| compound | symmetry | case | method | remark | result |
|---|---|---|---|---|---|
| Hf2Fe7 | C2/m | - | DFT (r2SCAN) | - | elastic tensor component C35 -0.3 GPa |
| GaVO3 | Cmcm | - | DFT (r2SCAN) | - | Néel transition temperature 15 K; mean-field ordering temperature 237 K; θ_CW -215 K |
| Ta2AuC | R-3m | - | DFT (r2SCAN) | - | V_zz(Au) -36.3 ×10²¹ V/m²; (V_xx − V_yy)/V_zz at the Au site 0.00 |
| La2YbNiPt2Pb3 | Amm2 | - | DFT (r2SCAN) | - | V_zz(Pt) 33.3 ×10²¹ V/m²; (V_xx − V_yy)/V_zz at the Pt site 0.09 |
| Ba5Sb2P | Pnma | - | r2SCAN+rVV10 | - | barium 5p occupation number per atom 6.0; normalized first moment of the occupied Ba 5p projected density of states about the VBM -14.22 eV; antimony 5s occupation number per atom 1.8; normalized first moment of the occupied Sb 5s projected density of states about the VBM -8.54 eV; antimony 5p occupation number per atom 5.0; normalized first moment of the occupied Sb 5p projected density of states about the VBM -1.75 eV |
| CaTiIr2Si | I-4m2 | 193Ir Mössbauer spectrum | DFT (r2SCAN) | - | Ir Mössbauer ΔE_Q -5.40 mm/s; V_zz(Ir) -32.5 ×10²¹ V/m²; (V_xx − V_yy)/V_zz at the Ir site 0.69 |
| Ti3Sn7O20 | Cmmm | aluminum dopant on a tin site, site 2c at 0.5 0 0.5, in the growth that favours it most | r2SCAN with HSE06 band edges | further charges may be stable | E_form (E_F at midgap) 0.81 eV |
| CdGa4As4Se | R3m | - | r2SCAN+SOC | The undoped crystal's own electrons and holes change the coefficient by 10 μV/K or more up to 10¹⁸ per cm³ at 900 K, and the second set's often at heavier doping and lower temperature too. Those values hang on the gap, and on giving electrons and holes the same relaxation time. r2SCAN usually makes a gap too narrow. HSE06 gives these bands a gap of 1.04 eV | thermopower of the undoped material at 300 K assuming DOS-proportional scattering -1075 uV/K |
| RhO2/Ge(001) Schottky contact | - | - | r2SCAN with HSE06 band edges | this method failed its lab check | φ_Bp -0.04 eV |
| BaRuV2O8 | C2/m | - | DFT (r2SCAN) | - | abs(C_Q) for Ru 158 MHz; position of the highest-frequency peak in the ruthenium NQR spectrum 47.0 MHz; V_zz(V) 1.30 ×10²¹ V/m²; (V_xx − V_yy)/V_zz at the V site 0.18; abs(C_Q) for V 1.64 MHz; position of the highest-frequency peak in the vanadium NQR spectrum 0.350 MHz |
| LaY3Mg2 | P4/mmm | - | DFT (r2SCAN) | - | V_zz(Mg) 0.05 ×10²¹ V/m² |
| cubic BaZrO3 | Pm-3m | Nb on Zr's site | r2SCAN with HSE06 band edges | further charges may be stable | E_ZPL (hole capture, initial charge 0) 3.83 eV; Franck–Condon relaxation energy on hole trapping by the 0 charge state 0.92 eV; mean energy of the phonons coupled to hole capture by a centre of charge 0 82 meV; lower bound on the electron–phonon coupling strength (Huang–Rhys S) for hole capture at defect charge 0 11.3; classical hole capture barrier from the configuration coordinate diagram (initial charge 0) 2.29 eV; vertical emission energy for radiative hole capture by the 0 state 2.91 eV |